Relaxed structures from a DFT study of C on Sb's site at the Ga core of the 30° Shockley partial in GaSb (F-43m)

They can include metastable forms and reference structures, such as a clean host or a free molecule. Learned potentials proposed many of the starting structures, and made any amorphous part.

The defect in the dipole's cell (CGa288Sb287, charge -1), relaxed in r2SCAN:
576
Lattice="23.1983 -21.2788 1.0439 21.9976 21.2788 -0.9209 0 0 17.3492" pbc="T T T"
Sb 13.514 10.194 -0.391
Ga 16.038 11.064 -0.252
Ga 31.077 11.056 -0.314
Sb 18.608 6.635 -0.191
Sb 26.135 6.615 -0.157
Ga 21.118 7.509 -0.155
Ga 28.629 7.495 -0.209
Sb 28.595 10.146 -0.22
Sb 21.088 10.166 -0.175
Ga 23.594 11.043 -0.167
Sb 16.063 13.731 -0.235
Ga 18.586 14.601 -0.153
Ga 26.094 14.581 -0.165
Sb 23.718 3.079 -0.064
Ga 18.68 3.981 -0.108
Ga 26.21 3.962 -0.096
Sb 23.594 13.7 -0.137
Sb 26.119 17.238 -0.09
Sb 18.648 17.261 -0.077
Ga 21.169 18.155 -0.041
Sb 21.362 -0.452 0.085
Ga 23.856 0.426 0.064
Ga 16.471 0.451 0.077
Sb 19.01 -3.988 0.234
Sb 14.025 -0.483 0.172
Sb 34.182 -3.742 0.32
Ga 14.042 -3.143 0.318
Ga 29.06 -3.088 0.261
Ga 11.611 -6.826 0.504
Ga 34.198 -6.455 0.503
Sb 11.63 -4.213 0.514
Sb 9.081 -7.59 0.639
Ga 6.607 -3.134 0.77
Ga 36.727 -3.025 0.914
Sb 6.643 -0.458 0.925
Ga 4.205 0.477 1.028
Sb 44.548 -0.453 1.148
Ga 42.06 0.45 1.196
Sb 4.556 3.117 1.28
Sb 36.916 -0.378 1.376
Ga 7.112 3.987 1.353
Sb 7.18 6.651 1.465
Ga 37.299 4.067 1.621
Sb 37.352 6.703 1.658
Ga 9.716 7.51 1.686
Ga 12.249 11.134 1.742
Sb 12.366 3.042 1.842
Sb 34.821 3.229 1.837
Ga 32.346 7.578 1.821
Sb 32.337 10.211 1.837
Sb 14.81 6.638 1.868
Sb 29.902 6.581 1.926
Sb 17.311 10.178 1.929
Sb 10.364 -0.671 2.015
Sb 32.508 -0.432 2.042
Ga 29.974 3.906 1.977
Ga 14.867 3.977 1.972
Sb 22.379 6.622 2.025
Ga 17.328 7.517 1.962
Ga 24.88 7.498 2.014
Sb 24.845 10.153 1.999
Ga 27.344 11.029 1.958
Ga 19.826 11.053 1.991
Sb 19.84 13.712 2.017
Sb 27.333 13.681 1.986
Ga 22.349 14.595 2.042
Sb 19.955 3.09 2.085
Sb 27.474 3.078 2.074
Ga 22.455 3.968 2.095
Sb 22.397 17.252 2.12
Ga 24.905 18.146 2.106
Sb 25.18 -0.456 2.213
Ga 27.684 0.431 2.163
Ga 22.754 -17.269 2.328
Sb 17.629 -0.447 2.306
Ga 12.739 0.44 2.288
Ga 20.12 0.442 2.259
Sb 20.247 -18.169 2.363
Sb 22.828 -14.613 2.417
Ga 25.342 -13.726 2.429
Ga 22.839 -6.639 2.438
Sb 22.78 -3.986 2.375
Ga 17.761 -3.1 2.405
Ga 25.283 -3.108 2.378
Ga 17.847 -13.702 2.491
Sb 17.856 -11.055 2.518
Sb 25.371 -11.068 2.463
Ga 20.355 -10.173 2.469
Ga 27.887 -10.185 2.511
Sb 20.336 -7.521 2.456
Sb 27.885 -7.525 2.487
Ga 15.318 -6.66 2.542
Sb 15.279 -4.007 2.494
Sb 30.373 -3.966 2.464
Ga 32.889 -3.029 2.501
Ga 30.398 -6.624 2.568
Ga 10.337 -3.26 2.62
Ga 34.782 0.699 2.639
Sb 32.944 -11.085 2.673
Ga 12.847 -10.218 2.663
Sb 12.837 -7.577 2.696
Sb 35.466 -7.456 2.708
Ga 7.826 -6.717 2.826
Sb 7.84 -4.075 2.886
Ga 38.002 -6.644 2.968
Sb 38.058 -3.983 3.038
Ga 8.094 0.454 2.991
Ga 40.602 -3.124 3.147
Sb 3.038 -0.464 3.198
Ga 0.566 0.455 3.247
Sb 40.879 -0.469 3.372
Ga 38.422 0.416 3.45
Sb 8.423 3.07 3.506
Sb 38.536 3.098 3.721
Ga 36.11 7.573 3.845
Ga 10.993 3.883 3.937
Sb 10.992 6.577 3.885
Sb 13.513 10.196 3.938
Ga 33.628 4.179 3.998
Sb 33.593 6.785 3.989
Ga 13.508 7.513 4.008
Ga 31.088 11.062 4.029
Sb 18.601 6.632 4.15
Ga 28.649 7.482 4.106
Sb 28.607 10.141 4.108
Ga 16.038 11.059 4.086
Sb 16.063 13.724 4.101
Sb 16.158 3.096 4.185
Sb 31.221 3.086 4.166
Ga 18.673 3.974 4.234
Ga 26.221 3.962 4.243
Sb 26.149 6.616 4.179
Ga 21.113 7.508 4.186
Sb 21.087 10.167 4.164
Ga 23.594 11.047 4.171
Sb 23.601 13.706 4.201
Ga 18.584 14.594 4.19
Ga 26.108 14.588 4.175
Sb 26.152 17.25 4.248
Ga 31.302 0.412 4.285
Sb 23.732 3.081 4.271
Sb 18.64 17.253 4.272
Ga 21.158 18.149 4.306
Sb 28.836 -0.46 4.405
Sb 21.431 -0.449 4.41
Ga 23.927 0.431 4.386
Ga 16.308 0.451 4.446
Sb 23.989 -18.164 4.487
Ga 26.512 -17.266 4.503
Ga 21.523 -3.101 4.537
Ga 19.017 -17.262 4.553
Sb 19.085 -14.608 4.636
Sb 26.593 -14.609 4.6
Ga 21.586 -13.72 4.598
Sb 21.603 -11.064 4.633
Ga 24.111 -10.182 4.63
Sb 24.096 -7.527 4.616
Ga 26.607 -6.651 4.642
Ga 19.084 -6.639 4.628
Sb 19.029 -3.988 4.57
Sb 26.557 -3.996 4.567
Ga 29.066 -3.107 4.599
Sb 13.807 -0.477 4.563
Ga 29.119 -13.728 4.669
Sb 29.158 -11.063 4.692
Ga 16.61 -10.175 4.7
Sb 16.59 -7.528 4.695
Sb 34.248 -3.872 4.746
Ga 14.016 -3.123 4.66
Sb 14.122 -11.077 4.796
Ga 31.684 -10.175 4.818
Sb 31.701 -7.498 4.758
Ga 11.548 -6.648 4.852
Ga 34.22 -6.557 4.86
Sb 11.526 -3.98 4.866
Sb 9.072 -7.572 4.981
Ga 6.664 -3.147 5.104
Ga 36.814 -3.088 5.217
Sb 6.896 -0.48 5.208
Ga 34.883 0.698 5.165
Ga 4.389 0.449 5.332
Sb 44.526 -0.463 5.525
Sb 37.184 -0.46 5.62
Ga 42.064 0.454 5.584
Sb 4.578 3.106 5.612
Ga 7.125 3.974 5.673
Sb 7.187 6.64 5.793
Ga 37.342 4.077 5.901
Sb 37.368 6.711 5.986
Ga 9.721 7.5 6.017
Sb 34.882 3.198 6.078
Ga 12.253 11.102 6.087
Sb 12.33 3.026 6.194
Sb 14.795 6.634 6.213
Ga 32.35 7.587 6.184
Sb 32.341 10.219 6.19
Ga 14.846 3.963 6.32
Ga 29.951 3.971 6.319
Sb 29.89 6.626 6.288
Ga 17.318 7.511 6.302
Ga 24.887 7.496 6.349
Sb 24.846 10.149 6.335
Sb 17.306 10.173 6.269
Ga 19.822 11.05 6.33
Ga 27.349 11.009 6.295
Sb 27.331 13.664 6.328
Sb 32.753 -0.374 6.447
Sb 19.964 3.09 6.418
Sb 27.472 3.082 6.426
Ga 22.464 3.966 6.431
Sb 22.386 6.62 6.359
Sb 19.839 13.709 6.358
Ga 22.35 14.594 6.379
Ga 24.911 18.154 6.436
Sb 22.402 17.253 6.458
Sb 17.669 -0.45 6.576
Sb 25.144 -0.458 6.603
Ga 20.158 0.442 6.559
Ga 27.629 0.433 6.583
Sb 20.248 -18.162 6.702
Ga 22.755 -17.263 6.672
Sb 22.784 -3.986 6.719
Ga 17.765 -3.103 6.729
Ga 25.289 -3.111 6.721
Sb 22.829 -14.608 6.758
Ga 17.86 -13.696 6.82
Ga 25.341 -13.717 6.769
Sb 25.372 -11.06 6.801
Ga 20.359 -10.17 6.809
Sb 20.335 -7.518 6.801
Sb 27.892 -7.519 6.825
Ga 22.838 -6.639 6.781
Sb 15.284 -4.01 6.813
Sb 30.382 -3.961 6.803
Ga 32.89 -3.013 6.83
Ga 12.58 0.428 6.785
Sb 17.86 -11.05 6.859
Ga 27.89 -10.18 6.851
Ga 15.327 -6.66 6.868
Ga 30.411 -6.626 6.9
Sb 32.941 -11.098 7.014
Ga 12.85 -10.215 6.963
Sb 12.842 -7.577 6.962
Sb 35.469 -7.498 7.073
Ga 10.307 -3.256 7.145
Ga 7.82 -6.73 7.179
Ga 38.004 -6.67 7.311
Sb 7.818 -4.09 7.262
Sb 38.062 -4.009 7.391
Ga 40.598 -3.129 7.498
Sb 3.079 -0.453 7.482
Ga 7.93 0.477 7.494
Ga 0.596 0.453 7.567
Sb 40.828 -0.466 7.744
Sb 10.29 -0.665 7.757
Ga 38.382 0.496 7.793
Sb 8.387 3.089 7.863
Sb 38.528 3.145 8.05
Sb 10.982 6.583 8.23
Ga 36.114 7.583 8.172
Ga 10.975 3.893 8.283
Ga 33.632 4.049 8.274
Sb 33.628 6.694 8.308
Sb 13.505 10.204 8.298
Ga 13.501 7.519 8.354
Ga 16.037 11.057 8.429
Ga 31.08 11.051 8.378
Sb 16.18 3.089 8.516
Sb 31.194 3.109 8.514
Sb 18.608 6.636 8.484
Sb 26.14 6.614 8.525
Ga 21.118 7.509 8.519
Ga 28.64 7.477 8.477
Sb 28.602 10.133 8.461
Sb 21.088 10.165 8.5
Ga 23.594 11.042 8.507
Sb 16.059 13.723 8.452
Sb 23.594 13.699 8.539
Ga 18.583 14.597 8.531
Ga 26.095 14.578 8.508
Sb 23.727 3.077 8.616
Ga 18.682 3.981 8.566
Ga 26.216 3.963 8.59
Sb 26.12 17.236 8.586
Sb 18.644 17.258 8.619
Ga 21.168 18.152 8.647
Sb 28.968 -0.456 8.739
Ga 16.471 0.451 8.748
Ga 31.463 0.473 8.677
Sb 23.994 -18.165 8.825
Ga 26.519 -17.268 8.835
Sb 14.025 -0.484 8.845
Sb 21.386 -0.449 8.77
Ga 23.889 0.428 8.766
Ga 19.031 -17.259 8.897
Sb 26.595 -14.61 8.932
Ga 21.588 -13.719 8.938
Sb 19.014 -3.984 8.909
Sb 26.573 -3.986 8.907
Ga 21.511 -3.101 8.875
Sb 19.085 -14.605 8.974
Ga 29.124 -13.739 9.002
Sb 21.608 -11.063 8.971
Sb 29.156 -11.071 9.03
Ga 16.6 -10.178 9.037
Ga 24.115 -10.179 8.97
Sb 16.575 -7.529 9.036
Sb 24.105 -7.523 8.953
Ga 19.071 -6.637 8.969
Ga 26.616 -6.643 8.98
Ga 14.041 -3.144 8.993
Ga 29.091 -3.11 8.952
Sb 14.1 -11.053 9.132
Sb 31.689 -7.504 9.101
Sb 34.214 -3.889 9.081
Ga 31.679 -10.182 9.157
Ga 11.611 -6.826 9.182
Ga 34.206 -6.573 9.209
Sb 11.628 -4.213 9.19
Sb 9.083 -7.594 9.322
Ga 6.607 -3.133 9.448
Ga 36.766 -3.141 9.551
Sb 6.642 -0.457 9.605
Ga 4.204 0.478 9.715
Sb 37.079 -0.481 9.898
Sb 44.54 -0.458 9.867
Ga 42.05 0.444 9.944
Sb 4.557 3.118 9.961
Ga 7.115 3.986 10.03
Sb 7.178 6.65 10.145
Ga 37.355 4.08 10.259
Sb 37.361 6.712 10.32
Ga 9.716 7.506 10.364
Ga 12.24 11.135 10.444
Ga 34.849 0.687 10.475
Sb 12.366 3.042 10.515
Sb 34.854 3.28 10.493
Sb 14.809 6.64 10.544
Ga 32.369 7.533 10.504
Sb 32.349 10.179 10.519
Ga 14.868 3.977 10.644
Sb 29.904 6.591 10.644
Ga 17.328 7.517 10.637
Sb 17.309 10.178 10.61
Ga 27.343 11.029 10.63
Sb 10.364 -0.671 10.687
Ga 29.969 3.922 10.73
Sb 22.379 6.621 10.698
Ga 24.879 7.499 10.691
Sb 24.845 10.153 10.672
Ga 19.826 11.05 10.666
Sb 19.839 13.71 10.697
Sb 27.335 13.68 10.658
Ga 22.35 14.591 10.718
Sb 19.955 3.089 10.757
Sb 27.478 3.074 10.767
Ga 22.455 3.968 10.77
Sb 22.399 17.249 10.803
Ga 24.906 18.145 10.783
Sb 25.216 -0.454 10.932
Ga 20.115 0.44 10.929
Ga 27.734 0.433 10.924
Sb 20.245 -18.171 11.048
Ga 22.755 -17.27 11.013
Sb 22.784 -3.984 11.049
Sb 17.624 -0.449 10.976
Ga 12.738 0.439 10.959
Sb 22.826 -14.614 11.098
Ga 25.341 -13.726 11.108
Sb 25.37 -11.067 11.141
Ga 20.358 -10.172 11.144
Sb 20.338 -7.52 11.132
Ga 22.842 -6.638 11.116
Ga 17.76 -3.103 11.079
Ga 25.288 -3.107 11.055
Sb 32.594 -0.427 11.068
Ga 17.86 -13.701 11.16
Sb 17.858 -11.055 11.193
Ga 27.888 -10.184 11.188
Sb 27.885 -7.523 11.165
Ga 15.318 -6.664 11.218
Ga 30.4 -6.627 11.244
Sb 15.278 -4.011 11.169
Sb 30.379 -3.965 11.166
Ga 32.916 -3.073 11.216
Ga 12.85 -10.225 11.34
Ga 10.337 -3.258 11.296
Sb 32.937 -11.088 11.358
Sb 12.837 -7.582 11.374
Sb 35.444 -7.448 11.451
Ga 7.827 -6.716 11.503
Sb 7.842 -4.074 11.561
Ga 37.992 -6.656 11.657
Sb 38.037 -3.993 11.744
Ga 8.099 0.455 11.666
Ga 40.579 -3.126 11.836
Sb 3.036 -0.465 11.887
Ga 0.56 0.451 11.95
Sb 40.728 -0.458 12.089
Ga 38.223 0.465 12.175
Sb 8.425 3.071 12.184
Sb 38.502 3.117 12.409
Ga 36.111 7.54 12.523
Ga 10.996 3.883 12.611
Sb 10.992 6.577 12.564
Sb 13.512 10.194 12.628
Ga 33.561 4.059 12.715
Sb 33.61 6.695 12.672
Ga 13.51 7.51 12.686
Ga 31.093 11.052 12.7
Sb 18.6 6.629 12.824
Ga 28.637 7.506 12.798
Sb 21.087 10.164 12.837
Sb 28.602 10.157 12.788
Ga 23.594 11.045 12.844
Ga 16.035 11.065 12.767
Sb 16.055 13.733 12.792
Ga 26.108 14.588 12.845
Sb 31.194 2.96 12.916
Sb 16.157 3.093 12.856
Sb 23.726 3.081 12.947
Ga 18.672 3.972 12.906
Ga 26.216 3.963 12.93
Sb 26.145 6.617 12.855
Ga 21.111 7.506 12.858
Sb 23.604 13.703 12.874
Ga 18.579 14.598 12.867
Sb 26.156 17.248 12.92
Sb 18.629 17.258 12.954
Ga 21.149 18.148 12.981
Sb 21.413 -0.455 13.082
Ga 16.303 0.448 13.116
Ga 23.902 0.43 13.063
Sb 23.988 -18.166 13.17
Ga 19.015 -17.275 13.24
Ga 26.511 -17.263 13.184
Sb 19.025 -3.995 13.243
Sb 26.55 -3.995 13.241
Ga 21.518 -3.107 13.21
Sb 13.803 -0.479 13.236
Sb 28.976 -0.461 13.156
Sb 19.069 -14.619 13.317
Sb 26.592 -14.606 13.278
Ga 21.576 -13.726 13.277
Ga 29.118 -13.723 13.348
Sb 21.597 -11.07 13.309
Ga 24.107 -10.183 13.308
Sb 24.097 -7.528 13.292
Ga 19.079 -6.648 13.304
Ga 26.61 -6.647 13.323
Ga 14.016 -3.125 13.333
Ga 29.055 -3.109 13.306
Sb 29.155 -11.057 13.372
Ga 16.602 -10.192 13.376
Sb 16.585 -7.542 13.37
Sb 31.686 -7.49 13.443
Sb 14.116 -11.103 13.472
Ga 31.679 -10.171 13.502
Ga 11.548 -6.65 13.527
Sb 11.526 -3.981 13.541
Sb 34.167 -3.784 13.517
Ga 31.538 0.282 13.533
Ga 34.171 -6.499 13.597
Sb 9.075 -7.579 13.653
Ga 6.667 -3.145 13.777
Ga 36.75 -3.088 13.906
Sb 6.907 -0.48 13.883
Ga 4.404 0.45 14.005
Sb 44.467 -0.461 14.204
Sb 36.8 -0.431 14.309
Ga 41.982 0.449 14.28
Sb 4.584 3.107 14.286
Ga 7.127 3.979 14.35
Sb 7.189 6.646 14.469
Ga 37.284 3.993 14.623
Sb 37.321 6.649 14.676
Ga 9.722 7.506 14.695
Ga 12.248 11.118 14.768
Ga 34.339 0.468 14.924
Sb 12.326 3.027 14.873
Sb 34.783 3.105 14.855
Sb 14.798 6.626 14.887
Ga 32.354 7.559 14.855
Sb 17.308 10.172 14.943
Sb 32.344 10.196 14.855
Ga 14.847 3.956 14.992
Ga 29.949 3.983 15.018
Sb 22.381 6.621 15.032
Sb 29.883 6.631 14.961
Ga 17.319 7.509 14.976
Ga 24.88 7.498 15.022
Sb 24.843 10.151 15.008
Ga 19.824 11.048 15.002
Ga 27.342 11.023 14.969
Sb 19.842 13.708 15.029
Sb 27.329 13.674 15.003
Ga 22.353 14.593 15.05
Sb 19.957 3.089 15.092
Sb 27.471 3.071 15.098
Ga 22.456 3.967 15.103
Sb 22.406 17.251 15.125
Ga 24.913 18.152 15.105
Sb 17.656 -0.454 15.248
C 32.576 -0.399 15.238
Ga 20.14 0.44 15.226
Ga 22.748 -17.263 15.349
Sb 25.122 -0.465 15.26
Ga 27.606 0.412 15.25
Sb 20.236 -18.17 15.389
Sb 22.826 -14.606 15.434
Ga 25.341 -13.707 15.446
Sb 22.772 -3.996 15.392
Ga 17.762 -3.107 15.402
Ga 25.274 -3.116 15.395
Ga 32.784 -2.463 15.425
Ga 17.823 -13.737 15.503
Sb 17.84 -11.081 15.535
Sb 25.382 -11.047 15.476
Ga 20.342 -10.19 15.485
Ga 27.903 -10.148 15.529
Sb 20.325 -7.534 15.475
Sb 27.921 -7.477 15.503
Ga 15.324 -6.666 15.541
Ga 22.829 -6.65 15.455
Sb 15.282 -4.014 15.487
Sb 30.429 -3.859 15.484
Ga 12.582 0.429 15.46
Ga 12.849 -10.226 15.637
Sb 12.841 -7.586 15.635
Ga 30.449 -6.55 15.586
Sb 32.942 -11.091 15.692
Sb 35.462 -7.476 15.76
Ga 7.82 -6.728 15.846
Ga 10.308 -3.254 15.82
Sb 7.819 -4.088 15.934
Ga 37.99 -6.629 15.993
Sb 38.022 -3.962 16.095
Sb 3.082 -0.455 16.141
Ga 40.567 -3.116 16.17
Ga 0.601 0.454 16.214
Ga 7.934 0.48 16.169
Sb 10.293 -0.664 16.435
Sb 40.671 -0.445 16.414
Ga 38.156 0.483 16.523
Sb 8.386 3.091 16.538
Sb 38.496 3.126 16.769
Ga 31.569 0.297 16.906
Sb 10.984 6.583 16.904
Ga 36.099 7.571 16.863
Ga 10.972 3.894 16.963
Ga 33.583 4.064 17.027
Sb 33.61 6.701 17.003
Ga 13.504 7.512 17.025
Sb 31.2 2.99 17.126
Sb 16.177 3.089 17.192
Sb 28.995 -0.445 17.35
Sb 23.997 -18.165 17.493
Ga 26.52 -17.264 17.505
Ga 21.505 -3.104 17.549
Ga 19.004 -17.268 17.575
Sb 26.599 -14.606 17.603
Ga 21.575 -13.724 17.612
Sb 21.602 -11.069 17.645
Ga 24.111 -10.182 17.643
Sb 24.102 -7.527 17.626
Ga 19.066 -6.642 17.643
Sb 26.559 -3.99 17.58
Sb 19.07 -14.614 17.655
Ga 29.127 -13.728 17.676
Sb 29.164 -11.058 17.702
Ga 16.593 -10.184 17.713
Sb 16.571 -7.534 17.709
Ga 26.613 -6.643 17.653
Sb 14.095 -11.062 17.808
Ga 31.685 -10.157 17.831
Sb 31.707 -7.472 17.774
